Simulation summary

harmonic transition-state theory on rev-vdW-DF2 run on *Mo(NH₂)F₅ + *H → *Mo(NH₂)F₄ + *HF over Mo/N-terminated β-phase Mo₂N(001) (remark: this method missed its lab check on barriers) finished: log10 of the forward rate constant in s⁻¹ (200 °C, per site at unit coverages) = 0.9, log10 of the forward rate constant in s⁻¹ (300 °C, per site at unit coverages) = 2.8, log10 of the forward rate constant in s⁻¹ (400 °C, per site at unit coverages) = 4.2, log10 of the backward rate constant in s⁻¹ (300 °C, per site at unit coverages) = -3.3
harmonic transition-state theory on rev-vdW-DF2 run on the reaction NH3* + F* → NH2* + HF* on Rh(111) (remark: this method missed its lab check on barriers; a lower minimum lies just before the saddle) finished: log10 of the forward rate constant in s⁻¹ (200 °C, per site at unit coverages) = 6.0, log10 of the forward rate constant in s⁻¹ (300 °C, per site at unit coverages) = 7.1, log10 of the forward rate constant in s⁻¹ (400 °C, per site at unit coverages) = 7.8
harmonic transition-state theory on optB88-vdW//rev-vdW-DF2 run on breakup of surface-bound CNH₂ into surface-bound CNH and H fragments on (021)-oriented, Si-terminated C49 TiSi₂ (crystal axes chosen so that a < c < b) (remark: the same calculation in rev-vdW-DF2 missed its lab check on barriers) finished: log10 of the forward rate constant in s⁻¹ (200 °C) = 4.4, log10 of the forward rate constant in s⁻¹ (300 °C) = 6.0, log10 of the forward rate constant in s⁻¹ (400 °C) = 7.1, log10 of the backward rate constant in s⁻¹ (300 °C, per site at unit coverages) = 3.3
harmonic transition-state theory on r²SCAN+rVV10//rev-vdW-DF2 run on dissociation of adsorbed CHC into adsorbed C2 and an adsorbed H atom on Si-terminated MnP-type RhSi(011) (axes b < a < c) (remark: the same calculation in rev-vdW-DF2 missed its lab check on barriers) finished: log10 of the forward rate constant in s⁻¹ (200 °C) = -5.4, log10 of the forward rate constant in s⁻¹ (300 °C) = -2.1, log10 of the forward rate constant in s⁻¹ (400 °C) = 0.3, log10 of the backward rate constant in s⁻¹ (300 °C, per site at unit coverages) = 4.0
harmonic transition-state theory on optB88-vdW//rev-vdW-DF2 run on CH₂CCHCC(ads) → CHCCHCC(ads) + H(ads) on RhAl(110) with mixed Al/Rh termination (remark: the same calculation in rev-vdW-DF2 missed its lab check on barriers) finished: log10 of the forward rate constant in s⁻¹ (200 °C) = 6.7, log10 of the forward rate constant in s⁻¹ (300 °C) = 8.0, log10 of the forward rate constant in s⁻¹ (400 °C) = 8.8, log10 of the backward rate constant in s⁻¹ (300 °C, per site at unit coverages) = 7.1
harmonic transition-state theory on rev-vdW-DF2 run on reaction MoO(acac)2* → MoO(acac)* + acac* on Mo(321), acac: acetylacetonate (remark: this method missed its lab check on barriers) finished: log10 of the forward rate constant in s⁻¹ (200 °C) = 5.9, log10 of the forward rate constant in s⁻¹ (300 °C) = 7.1, log10 of the forward rate constant in s⁻¹ (400 °C) = 8.0, log10 of the backward rate constant in s⁻¹ (300 °C, per site at unit coverages) = -5.2
harmonic transition-state theory on r²SCAN+rVV10//rev-vdW-DF2 run on dissociation of adsorbed cyclo[C(CH₃)CH₂CH₂CH₂CH₂] into cyclo[C(CH₃)CH₂CH₂CH₂CH]* and H* on Ir(111) (remark: the same calculation in rev-vdW-DF2 missed its lab check on barriers) finished: log10 of the forward rate constant in s⁻¹ (200 °C) = 10.2, log10 of the forward rate constant in s⁻¹ (300 °C) = 10.7, log10 of the forward rate constant in s⁻¹ (400 °C) = 11.1, log10 of the backward rate constant in s⁻¹ (300 °C, per site at unit coverages) = 5.8
harmonic transition-state theory on RPBE//rev-vdW-DF2 run on reaction Ti(CH3NCH2)(N(CH3)2)3* → Ti(N(CH3)2)3* + CH3NCH2* on Al-terminated Al3Ti(110) (remark: the barrier may be too low, as DFT didn't follow the whole path) finished: log10 of the forward rate constant in s⁻¹ (200 °C) = 3.5, log10 of the forward rate constant in s⁻¹ (300 °C) = 5.0, log10 of the forward rate constant in s⁻¹ (400 °C) = 6.1, log10 of the backward rate constant in s⁻¹ (300 °C, per site at unit coverages) = 0.7